Simulation summary

formula & space group & method & result \\
\hline
monoclinic LiZnF$_{4}$ & P2$_{1}$/c, #14 & r²SCAN & μ_Zn 0.30 μB \\
cubic americium phosphide & Fm$\bar{3}$m, #225 & r²SCAN & μ_Am 5.95 μB; μ_P -0.31 μB \\
cubic Mn$_{2}$ZrAl & Fm$\bar{3}$m, #225 & r²SCAN & μ_Mn 3.37 μB; μ_Zr -0.61 μB; μ_Al -0.12 μB \\
monoclinic Sr$_{2}$NpPuO$_{6}$ & P2$_{1}$/c, #14 & r²SCAN+U & μ_Np 2.61 μB; μ_Pu 3.59 μB \\